Simulation summary

1. NbVO5 (niobium vanadium oxide) (Pnma): r2SCAN+U shear modulus 28 GPa, Young's modulus 69 GPa
2. CsRb2TaTe4 (cesium rubidium tantalum telluride) (Pnma): r2SCAN+rVV10 shear modulus 8 GPa, Young's modulus 19 GPa